Simulation summary

## freestanding HfO2 membrane with (111) faces and 5 cation layers, derived from the polar oIII polymorph (Pca2_1), polar axis: c, biaxial strain: -3%, adsorbates: none, face labels: by as-cut polarization
r2SCAN+rVV10 results
remark: not checked against measurements
ΔE_bulk of the parent crystal at the same strain vs. the strain-free m-phase (P21/c): 132.2 meV per cation

## V_O in a stack of (010) m-ZrO2 between (001) TiN electrodes, 3-fold Zr-coordinated site in m-ZrO2, 7.2 Å from the electrode's outermost plane at interface 1, 9.2×10¹³ cm⁻²
r²SCAN results
remark: one site in one model; includes a wider rearrangement of the stack; not checked against measurements
formation energy at the metal gate Fermi level, chemical potential from O2 molecules: 6.05 eV
O scavenging energy with this site's O substituting at an already empty N site in the electrode (negative = energy gain): 1.48 eV
ΔE(O: this site → nearer interface), negative if favorable: 0.52 eV

## As substituting for Si at the coincidence interface of tetragonal WSi2(110) with Ta-terminated WC-type TaN(0001), 1 solute per 0.71 nm², 4:9 surface unit cell match, twist angle 0.2°, TaN strain 3.1% and 2.3%
PBEsol results
remark: not checked against measurements; an idealized interface, with no sites tried inside the TaN
minimum segregation energy over all sites, relative to a substitutional site in bulk WSi2 (negative if bound): -0.44 eV

## alpha-quartz silica in P3_221, complex formed by aluminum replacing silicon and arsenic replacing silicon, charge +1, spin 1/2, about C1 symmetry, nucleus: O with 2 Si at 1.60 to 1.63 Å, 2.62 Å from the atom with the most spin
PBEsol on HSE06 geometries results
remark: HSE06, which gave the structure, may spread the hole too far
¹⁷O A_iso: -0.87 MHz
A_dip(¹⁷O) (A∥ = A_iso + 2A_dip): -5.33 MHz
nuclear quadrupole coupling constant of ¹⁷O: -4.68 MHz
net spin within the atom's Voronoi cell: 0.032 electrons

## bare Cu(111), F atom (bonded to Ta; F-Ta 1.84 Å) of intact adsorbed TaF5, coverage 1.14 per nm²
r2SCAN ΔSCF on r2SCAN+rVV10 geometries results
remark: its lab check passed, but had no case like this; a charge-transfer final state, so the main line may lie higher
F 1s BE (vs. E_F, one-point calibration to experiment): 685.66 eV

## amorphous In-Zn oxide (In:Zn = 5:1), O atom (neighbours Zn at 2.01 Å (which has 5 O), In at 2.17 Å (5 O), In at 2.23 Å (6 O), In at 2.31 Å (6 O); 3.99 Å from the defect) at interstitial H (charge -1; as H on metal; nearest metals In at 2.0 Å, In at 2.0 Å, In at 2.7 Å, In at 3.1 Å and In at 3.2 Å)
HSE06 ΔSCF on r2SCAN geometries results
remark: not checked against measurements; a learned potential made the glass; usually not the lowest form at this charge; includes a lasting rearrangement of the glass; without the cell's charged background, about 0.2 eV higher per unit of positive charge
core-electron binding energy shift ΔCEBE of O 1s from the O mean in the defect-free film: -0.51 eV

## melt-quenched amorphous InGaZnO4 (quench rate 3 K/ps), Zn atom (neighbours O at 1.90, 1.98 and 2.04 Å; H at 1.74 Å; nearest metal Ga at 2.85 Å; 1.74 Å from the defect) at an O vacancy holding one H (charge +1; as H on metal; the missing O was bonded to 2 In and 1 Zn; nearest metals Zn at 1.8 Å, In at 2.1 Å, In at 2.1 Å, Ga at 3.3 Å and Zn at 3.5 Å)
r2SCAN ΔSCF results
remark: not checked against measurements; a learned potential made the glass; without the cell's charged background, about 0.2 eV higher per unit of positive charge
core-electron binding energy shift ΔCEBE of Zn 2p from the Zn mean in the defect-free film: 0.70 eV

## beta-silicon nitride in P6_3/m, nitrogen antisite on the silicon site, charge +1, Cs symmetry, local vibrational mode: the only one, mostly of atoms other than the defect's N, in a phonon gap
r²SCAN results
remark: its lab check passed, but had no case like this
wave number within the harmonic approximation: 806 cm^-1

## ScRh3 in Pm-3m, r2SCAN structure
LAK results
average carrier speed at the Fermi level: 5.66 ×10⁵ m/s

## reaction NH3* + O* → NH2* + OH* on Rh(111) precovered with 9.9 O per nm², supercell area of 1.01 nm²
RPBE//rev-vdW-DF2 results
remark: not checked against measurements; the layer rearranges into a higher form than its reference, and a lower one may exist; the search may have missed a lower arrangement of the layer
reaction energy for separately adsorbed reactants and products: 0.78 eV

## cubic lead telluride (PbTe) in Fm-3m, slip by 1/6[-1-12] on the (111) plane
PBEsol on r2SCAN geometries results
remark: not checked against measurements; the crystal is soft or unstable, so it depends on the cell's height
unstable stacking energy, atoms relaxed only perpendicular to the fault plane: 322 mJ/m²
generalized stacking fault energy (GSFE) at the end of the slip path, relaxed only normal to the fault plane: 296 mJ/m²

## Int2 (SiH2(OH)-Ge(SiH3)3 + HF, Si–Ge cleavage, SiGe cluster model, aq.), 3 further explicit waters, etchant at 1 mol/L, associative path; at this point: with the bond broken and a new group on the center
B3LYP-D4/C-PCM results
Si–Ge distance to the leaving group: 4.102 Å
new Si–F bond length: 1.635 Å
angle subtended at the central atom by the added group and the leaving group: 91 degrees

## wurtzite ZnO with a proton bonded to O at its 180° (10-10) domain wall, IDB*-type inversion domain wall (zigzag), defect in the +1 charge state, areal defect density 1/101 Å⁻², flat-wall migration
r2SCAN on r2SCAN+rVV10 geometries results
remark: not checked against measurements
barrier to domain-wall motion in the defect-free reference, same wall area: 1.477 eV

## zero-bias junction of w-Al0.67Sc0.33N(0001) with N-terminated HfN(111) on both sides, monodomain ordered-alloy ferroelectric (zigzag minority-cation chains) 8 cation layers thick, B1 HfN constrained to its in-plane lattice, abrupt interfaces
LDA on r2SCAN+rVV10 geometries results
remark: not checked against measurements; an electrode reconstructed
E_z in the film (+z along the out-of-plane polarization): -4.1 MV/cm

## gaseous BF2Cl, name: chlorodifluoroborane
ωB97M-V without VV10//ωB97X-D3(BJ) results
dipole moment μ: 0.29 D
average static electronic dipole polarizability: 4.30 Å^3

## self-trapped holes (peroxide, charge state +2) in amorphous In-Ga-O (In:Ga = 3:1), on atoms no more than a few Å from an O site at the VB top that originally had one Ga–O bond of 1.82 Å and In–O bonds of 2.06 and 2.10 Å
HSE06 (relaxed in HSE06) results
remark: a learned potential made the glass; not checked against measurements, and a related check on crystals missed; one site in one model; includes a lasting rearrangement of the glass
effective two-electron correlation energy (U_eff): -0.91 eV

## anatase TiO2 with 1 S for O in 8 formula units, stress-free, space group Cm, the ideal anatase cell's axes a ≤ b
LDA results
remark: the same calculation in r2SCAN+rVV10 missed its lab check; functionals give different space groups; the cell is polar, so this may be a frozen ferroelectric's response
soft-mode frequency ω_s in the a direction: 257 cm^-1
soft TO mode frequency for E ∥ b: 44 cm^-1
soft phonon frequency for polarization along c: 329 cm^-1
a-axis soft-mode contribution normalized to the a-axis ionic dielectric constant: 0.25
relative weight of the soft mode in the phonon part of the permittivity (E ∥ b): 0.74
fractional soft-mode contribution to ε_ion along c: 0.41

## abstraction reaction SiH3N(CH3)2 + CH3 → SiH3N(CH2)(CH3) + CH4 in the gas phase
transition-state theory with Eckart tunneling on CCSD(T)//ωB97X-D3(BJ) results
remark: this method's rates of abstraction were about tenfold off measurements
log10 of the high-pressure-limit rate constant (cm³ molecule⁻¹ s⁻¹) at 100 °C: -18.0
log10 of the high-pressure-limit rate constant (cm³ molecule⁻¹ s⁻¹) at 200 °C: -17.0
log10 of the high-pressure-limit rate constant (cm³ molecule⁻¹ s⁻¹) at 300 °C: -16.3
log10 of the high-pressure-limit rate constant (cm³ molecule⁻¹ s⁻¹) at 400 °C: -15.8

## CO adsorbed on W(110)-(2×1)-O with 0.5 ML O in threefold hollows, molecular adsorbate, areal density 0.88 nm⁻²
vdW-DF2 results
remark: not checked against measurements
electronic adsorption energy ΔE_ads, exothermic negative: -0.91 eV

## alpha-tungsten disilicide
RPBE + Boltzmann transport results
remark: the same calculation in r2SCAN missed its lab check
a-axis electron mean free path at 295 K, ρλ/ρ_ph: 37.4 nm
λ_c at 295 K, electron mean free path from (ρλ)_c/ρ_ph,c: 44.1 nm
electron mean free path along [100], weighted by contribution to the current, at 295 K: 40.0 nm
electron mean free path along [001], weighted by contribution to the current, at 295 K: 44.8 nm

## gaseous In(EtCp)Me2, name: (ethylcyclopentadienyl)dimethylindium
ωB97X-D3(BJ) results
center-to-ligand d_min(In–C): 2.126 Å
longest In–C distance from the central atom to a ligand: 3.262 Å
∠C–In–C: 132 degrees
smallest C-In-EtCp angle: 96 degrees
largest C-In-EtCp angle: 133 degrees

## H-passivated 4H-SiC(0001) with one H per top-layer Si atom, band of the bend of SiH bonded to three C (10 modes per cell) at the reacting site before the step Si-H* + MoO2Cl2 → Si-MoO2Cl* + HCl, 1.0 nm² surface cell
PBEsol results
harmonic vibrational frequency (intensity-weighted average): 733 cm^-1

## GeH2 on hydroxylated α-Al2O3(0001) with 15.3 bridging OH per nm², molecular adsorbate, areal density 0.73 nm⁻²
r2SCAN+rVV10 results
total Bader charge summed over the adsorbate atoms, net of nuclear charge: -0.05 e
shift in the local vacuum level above the surface upon adsorption: 0.60 eV

## Si0.5Ge0.5(100)-2×1 surface with one hydrogen atom bonded to each end of every dimer, reaction BuSH → SBu* + H* (by S-H scission, opening one of the surface's Si-Ge bonds; BuSH = butanethiol), surface cell area 1.22 nm²
r2SCAN+rVV10 results
remark: this method missed its lab check on barriers; a higher saddle may lie on the way; one random arrangement of the alloy; the saddle covers only part of the step
surface reaction barrier starting from the adsorbed state: 1.16 eV
ΔE‡ relative to the separated reactants: 0.76 eV